Computed values

r²SCAN on HSE06 geometries predicts that a B–Ti defect pair (BMg–TiMg) in MgO (Fm3̄m) (charge +2, spin 1/2, about C1 symmetry, nucleus: O with 1 Ti at 2.09 Å and 5 Mg at 2.11 to 2.12 Å, 2.09 Å from the atom with the most spin) has a ¹⁷O quadrupolar coupling constant CQ of 0.85 MHz and a net spin within the atom's Voronoi cell of 0.030 electrons.
r²SCAN on HSE06 geometries predicts that a Ti–Li defect pair (Ti_Hf–Liᵢ) in monoclinic HfO₂ (P2₁/c) (charge 0, spin 1/2, about C1 symmetry, nucleus: O with 1 Li at 2.07 Å, 3 Hf at 2.17 to 2.25 Å and 1 Ti at 2.24 Å, 2.24 Å from the atom with the most spin) has a ¹⁷O quadrupolar coupling constant CQ of 0.80 MHz and a net spin within the atom's Voronoi cell of 0.013 electrons.
r²SCAN on HSE06 geometries gives a Ti–O defect pair (Ti_Zr–Oᵢ) in monoclinic O₂Zr (P2₁/c) (charge +1, spin 1/2, about C1 symmetry, nucleus: O with 3 Zr at 2.06 to 2.14 Å and 1 O at 2.27 Å, 2.27 Å from the atom with the most spin) a ¹⁷O quadrupolar coupling constant CQ of -1.49 MHz and a net spin within the atom's Voronoi cell of 0.145 electrons.
DD-PBE0 on HSE06 geometries gives a Si–Ti defect pair (SiHf–TiHf) in HfO₄Si (I4₁/amd) (charge +1, spin 1/2, about C1 symmetry, nucleus: O with 1 Si at 1.64 Å and 2 Hf at 2.14 to 2.24 Å, 2.54 Å from the atom with the most spin) (remark: the sign means little, as η is near 1) a ¹⁷O quadrupolar coupling constant CQ of -2.25 MHz.
DFT-HSE06 gives N on O's site next to Y on Ti's site in anatase TiO2 (I41/amd) (charge +1, spin 1/2, about Cs symmetry, nucleus: O with 3 Ti at 1.91 to 1.99 Å, 2.7 Å from the atom with the most spin, mean of 2 alike) (remark: the sign means little, as η is near 1) a ¹⁷O quadrupolar coupling constant CQ of -1.01 MHz and an asymmetry parameter η of 0.98.
r²SCAN on HSE06 geometries gives an Y–H defect pair (Y_Al–Hᵢ) in corundum (Al₂O₃) (charge 0, spin 1/2, about C1 symmetry, nucleus: O with 4 Al at 1.87 to 2.01 Å and 1 H at 2.01 Å, 2.01 Å from the atom with the most spin) (remark: this charge is never the stable one) a ¹⁷O quadrupolar coupling constant CQ of 2.04 MHz and a net spin within the atom's Voronoi cell of 0.056 electrons.
r²SCAN on HSE06 geometries predicts that a Cd atom occupying a Si lattice site (CdSi) in alpha-quartz O₂Si (P3₂21) (charge -1, spin 1/2, about C1 symmetry, nucleus: O with 2 Si at 1.60 to 1.62 Å, 2.55 Å from the atom with the most spin) has a ¹⁷O quadrupolar coupling constant CQ of -4.94 MHz and a net spin within the atom's Voronoi cell of 0.061 electrons.
r²SCAN on HSE06 geometries gives a Zr–O defect pair (Zr_Y–Oᵢ) in bixbyite O₃Y₂ (charge 0, spin 1/2, on the Y site with 6 O at a mean 2.28 Å, about C1 symmetry, nucleus: O with 1 O at 2.17 Å, 1 Zr at 2.20 Å and 3 Y at 2.27 to 2.48 Å, 2.17 Å from the atom with the most spin) (remark: this charge is never the stable one) a ¹⁷O quadrupolar coupling constant CQ of -4.88 MHz and a net spin within the atom's Voronoi cell of 0.346 electrons.
r²SCAN on HSE06 geometries predicts that Ga on Hf's site next to Ga on Hf's site in HfZrO4 (Pc) (polar orthorhombic phase, Hf and Zr in alternate (001) planes, charge -1, spin 1/2, about C1 symmetry, nucleus: O with 1 Ga at 1.90 Å and 1 Zr at 2.19 Å, with the most spin) (remark: this charge is never the stable one) has a ¹⁷O quadrupolar coupling constant CQ of -10.2 MHz and a net spin within the atom's Voronoi cell of 0.659 electrons.
r²SCAN on HSE06 geometries gives a Ni atom occupying a Sn lattice site (NiSn) in rutile O₂Sn (charge -2, spin 1, about D2h symmetry, nucleus: O with 3 Sn at 2.04 to 2.09 Å, 4.69 Å from the atom with the most spin, mean of 2 alike) a ¹⁷O quadrupolar coupling constant CQ of 6.15 MHz and a net spin within the atom's Voronoi cell of 0.005 electrons.
r²SCAN on HSE06 geometries predicts that a Pd atom occupying a Zn lattice site (PdZn) in zincite (OZn) (charge -1, spin 1/2, about Cs symmetry, nucleus: O with 4 Zn at 1.96 to 1.99 Å, 3.25 Å from the atom with the most spin) has a ¹⁷O quadrupolar coupling constant CQ of 0.35 MHz and a net spin within the atom's Voronoi cell of 0.007 electrons.
r²SCAN on HSE06 geometries gives Fe on Ga's site next to Li on Ga's site in β-Ga2O3 (C2/m) (charge 0, spin 5/2, on the Ga site with 4 O at a mean 1.84 Å and the Ga site with 6 O at a mean 2.00 Å, about C1 symmetry, nucleus: O with 1 Fe at 1.73 Å, 1 Ga at 1.87 Å and 1 Li at 1.96 Å, 1.73 Å from the atom with the most spin) a ¹⁷O quadrupolar coupling constant CQ of -5.95 MHz and a net spin within the atom's Voronoi cell of 0.186 electrons.
r²SCAN on HSE06 geometries gives a Hf–vacancy defect pair (HfGe–VO) in alpha-quartz GeO₂ (charge +1, spin 1/2, about C1 symmetry, nucleus: O with 2 Ge at 1.74 Å, 4.43 Å from the atom with the most spin) (remark: this charge is never the stable one) a ¹⁷O quadrupolar coupling constant CQ of -7.36 MHz and a net spin within the atom's Voronoi cell of 0.007 electrons.
DD-PBE0 on HSE06 geometries gives an oxygen divacancy (VO–VO) in zircon-type O₄SiZr (charge -3, spin 1/2, about C1 symmetry, nucleus: O with 1 Si at 1.61 Å and 2 Zr at 2.18 to 2.42 Å, 3.73 Å from the atom with the most spin) (remark: the sign means little, as η is near 1) a ¹⁷O quadrupolar coupling constant CQ of -2.59 MHz.